Computed values

HSE06 predicts that BiFeSb14Te24 [Cm] has a theoretical energy gap of 0.0 eV.
GW (G0W0@r²SCAN) predicts that Mg2GaAsN4 [Pmn2_1, #31] (start: r²SCAN) has a theoretical energy gap of 4.0 eV.
HSE06 predicts that Cr2SnTeO8 [Cmmm, #65] has a theoretical energy gap of 3.0 eV.
DD-r²SCANH with spin-orbit coupling predicts that Ag2MgGeSe4 [I-4, #82] has a theoretical energy gap of 1.8 eV.
r²SCAN+rVV10 gives KSCN [Pbcm, #57] a theoretical energy gap of 4.4 eV.
HSEsol predicts that Ca3In2O6 [Pmc2_1, #26] has a theoretical energy gap of 3.9 eV.
G0W0 with spin-orbit coupling gives ZnIn2SnP4 [I-4, #82] a theoretical energy gap of 1.4 eV.
HSE06 with spin-orbit coupling gives BiAlTeCl4 [I-4, #82] a theoretical energy gap of 1.4 eV.